Calculated properties

formula	symmetry	case	observed	theory	remark	result
Hg1 Mg1 S4 Zn2	R3m, No. 160	-	-	LDA	-	calculated maximum gap around the Fermi energy 0.799 eV; calculated energy gap between occupied and unoccupied states 0.799 eV
Al1 Bi2 La1 O6	R3, No. 146	scandium substitutional on lanthanum, substitution level 1/4	-	DD-r2SCANH	-	calculated maximum gap around the Fermi energy 4.361 eV; calculated energy gap between occupied and unoccupied states 4.361 eV
Al1 Ga1 N3 Sc1	P6$_{3}$mc, No. 186	neutral aluminum vacancy, 36-atom host supercell	-	r2SCAN+D3(BJ)	-	calculated maximum gap around the Fermi energy 1.926 eV; calculated energy gap between occupied and unoccupied states 0.000 eV
F6 In1 Mo1 Zn1	P312, No. 149	neutral hydrogen in an interstitial position, 27-atom host supercell	-	RS-DDH	doubtful	calculated maximum gap around the Fermi energy 4.463 eV
Pb7 Se5 Te2	C2/m, No. 12	neutral tellurium vacancy, 42-atom host supercell	-	HSE06	-	calculated maximum gap around the Fermi energy 0.469 eV; calculated energy gap between occupied and unoccupied states 0.201 eV
Mg2CdHgSe4	P3m1	Al substituting for Cd, 1 in 4	-	HSE06	-	calculated maximum gap around the Fermi energy 1.274 eV; calculated energy gap between occupied and unoccupied states 0.000 eV
InN	F-43m	Ga substituting for In, 1 in 16	undoped InN (zincblende, F-43m): band gap = 0.61 eV (direct)	HSE06	-	calculated maximum gap around the Fermi energy 0.591 eV; calculated energy gap between occupied and unoccupied states 0.591 eV
Pb7Se2Te5	P-1	neutral Se-on-Te antisite (site 1 of 3), 28-atom cell	-	PBEsol0	-	calculated maximum gap around the Fermi energy 1.438 eV; calculated energy gap between occupied and unoccupied states 1.438 eV
Ba2 Hf1 Se4	P2$_{1}$/m, No. 11	-	-	rMGGAC	-	calculated maximum gap around the Fermi energy 2.868 eV; calculated energy gap between occupied and unoccupied states 2.868 eV
Ge1 Sb2 Te4	R3m, No. 160	-	-	HSE06	doubtful	calculated maximum gap around the Fermi energy 0.579 eV; calculated energy gap between occupied and unoccupied states 0.579 eV
Pb5SSe2Te2	Cm	Sn substituting for Pb (next to 2 S, 1 Se and 3 Te), 1 in 15	-	HSE06	doubtful: the k-mesh, or the interpolation on it, may be too coarse	calculated maximum gap around the Fermi energy 1.115 eV; calculated energy gap between occupied and unoccupied states 1.115 eV
Pb3 S1 Se5 Sn3	P3m1, No. 156	bismuth substitutional on tin (site 2 of 3), substitution level 1/12	-	HSE06	-	calculated maximum gap around the Fermi energy 0.232 eV; calculated energy gap between occupied and unoccupied states 0.000 eV
Cr1 S3 Sc1	R$\bar{3}$, No. 148	hafnium substitutional on scandium, substitution level 1/6	-	HSE06+SOC	-	calculated maximum gap around the Fermi energy 1.373 eV; calculated energy gap between occupied and unoccupied states 0.000 eV; total spin magnetic moment of the cell 18.99 μ_B; maximum local spin moment 3.191 μ_B; largest absolute orbital contribution to an atom's magnetic moment 0.068 μ_B
C4 Hg1 N4 S4 Zn1	P1, No. 1	arsenic substitutional on sulfur, substitution level 1/8	-	DD-RSH-CAM	-	calculated maximum gap around the Fermi energy 3.241 eV; calculated energy gap between occupied and unoccupied states 3.241 eV; total spin magnetic moment of the cell 1 μ_B; maximum local spin moment 0.232 μ_B
CdCN2	R-3m	-	-	SOGGA11-X	-	calculated maximum gap around the Fermi energy 5.334 eV; calculated energy gap between occupied and unoccupied states 5.334 eV
ramsdellite TiO$_{2}$	Pnma, No. 62	phosphorus substitutional on oxygen (site 1 of 2), substitution level 1/16	undoped TiO2 (phase not stated): band gap = 3.0 eV (298 K)	HSE06	doubtful	calculated maximum gap around the Fermi energy 0.928 eV